Computed values

Within PBEsol, CoCu5 [P4/mmm, #123] is found to have a ΔEf of 0.07 eV/atom.
Within PET-OMat-S (machine-learned potential), Zr4PSe5 [C2/m, #12] is found to have a bulk modulus of 60 GPa.
In4Al2N5As [P3m1, #156] was studied in MACE-MPA-0 (machine-learned potential) (remark: doubtful: it includes the strain energy of another functional's geometry), where its ΔEf equals -0.28 eV/atom.
Within HSE06, AgAlO2 [P63/mmc, #194] (under +4.5% shear between [0001] and [11-20]) is found to have a computed VBM–CBM gap of 2.90 eV. When unstrained AgAlO2 (β, cristobalite type) is measured, the band gap is 2.95 eV.
Within r2SCAN, Ga3AlN2As2 [Pm, #6] (under biaxial strain of +1% in the (001) plane) is found to have a volume per atom of 16.5 Å3/atom.
Within r2SCAN, Ba2IrPtIn4 [Amm2] is found to have a unit-cell parameter a of 8.105 angstrom, a unit-cell parameter b of 4.515 angstrom, a mass per unit volume of 8.731 g/cm³, a mean nearest-neighbor separation of 2.894 angstrom and a maximum distance from Ba to its first-shell neighbors of 3.754 angstrom.
Within r2SCAN, AuCuSb2O2Se2 [P-4m2, #115] is found to have a volume per atom of 17.2 Å3/atom.
CdSiAsP [I212121, #24] was studied in HSE06 (remark: doubtful: it includes the strain energy of another functional's geometry), where its ΔEf equals -0.23 eV/atom.
Within MACE-MPA-0 (machine-learned potential), In2GaPAs2 [I-4m2] is found to have a volume per atom of 26.7 Å3/atom.
Within optB88-vdW, Ge3AsO4F3 [R3, #146] (external pressure of 4 GPa) is found to have a computed min. direct gap of 3.683 eV.
TiCoNiAl [P4222, #93] was studied in WC, where its density of states N(E) averaged over approximately EF ± 0.4 eV equals 0.835 states/eV per atom.
Within PBEsol, Co8InSiAl6 [Fmmm, #69] is found to have a volume per atom of 11.6 Å3/atom.